Calculated properties

rhombohedral Sr3Pb2Mn5O15 [R-3m]
functional: r²SCAN+U
magnetic moment per atom: 0.00 Bohr magnetons per atom

hexagonal Zn3N2 [P6/mmm]
functional: DFT (r2SCAN)
magnetic moment per atom: 0.00 Bohr magnetons per atom

tetragonal Mn2Rh4PtAlB2 [P4/mbm]
functional: DFT (r2SCAN)
magnetic moment per atom: 0.00 Bohr magnetons per atom

tetragonal Li2NiPdF6 [I4/mmm]
functional: r²SCAN+U
magnetic moment per atom: 0.00 Bohr magnetons per atom

zinc-blende BP [F-43m]
functional: r²SCAN+rVV10
magnetic moment per atom: 0.00 Bohr magnetons per atom

LiGdO2 [Pnma]
functional: DFT-PBE
magnetic moment per atom: 0.00 Bohr magnetons per atom

monoclinic CsReCl4 [C2/c]
functional: r²SCAN+rVV10
magnetic moment per atom: 0.00 Bohr magnetons per atom

Lu2Ni2Sn [Cmmm]
functional: DFT (r2SCAN)
magnetic moment per atom: 0.00 Bohr magnetons per atom

tetragonal TlAgI2 [I4/mcm]
functional: DFT-PBE
magnetic moment per atom: 0.00 Bohr magnetons per atom

triclinic OsCdP8 [P-1]
functional: DFT-PBE
magnetic moment per atom: 0.00 Bohr magnetons per atom

hexagonal perovskite Ba5Nb4O15
functional: hybrid DFT (HSE06)
magnetic moment per atom: 0.00 Bohr magnetons per atom

monoclinic NaTi2O4 [P21/m]
functional: r²SCAN+U
remark: the magnetic order is undecided
magnetic moment per atom: 0.14 Bohr magnetons per atom

LiAuSe [Cmcm]
functional: r²SCAN+rVV10
magnetic moment per atom: 0.00 Bohr magnetons per atom

tetragonal BaPr2Sc2O7 [P42/mnm]
functional: DFT (r2SCAN)
remark: 4f moments left out
magnetic moment per atom: 0.00 Bohr magnetons per atom

NbB [Pnma]
functional: DFT (r2SCAN)
magnetic moment per atom: 0.00 Bohr magnetons per atom

tetragonal CaLa2Co6 [I41/amd]
functional: DFT-PBE
magnetic moment per atom: 0.60 Bohr magnetons per atom

cubic Ca2Ru2O7 [Fd-3m]
functional: DFT (r2SCAN)
magnetic moment per atom: 0.00 Bohr magnetons per atom

Cu2ZnO4 [Fd-3m]
functional: r²SCAN+rVV10
magnetic moment per atom: 0.57 Bohr magnetons per atom

Ruddlesden–Popper Cs2PbI2Cl2
functional: DFT-PBE
magnetic moment per atom: 0.00 Bohr magnetons per atom

Cs2Al2As2O7 [Imm2]
functional: r²SCAN+rVV10
magnetic moment per atom: 0.00 Bohr magnetons per atom

cubic HfCu [Pm-3m]
functional: DFT-PBE
magnetic moment per atom: 0.28 Bohr magnetons per atom

hollandite KIr4O8 [C2/m]
functional: DFT (r2SCAN)
remark: the magnetic order is undecided
magnetic moment per atom: 0.00 Bohr magnetons per atom

tetragonal Li2B4O7 [I41cd]
functional: DFT (r2SCAN)
magnetic moment per atom: 0.00 Bohr magnetons per atom

monoclinic Na2Mn2S3 [P21/m]
functional: DFT-PBE
magnetic moment per atom: 0.00 Bohr magnetons per atom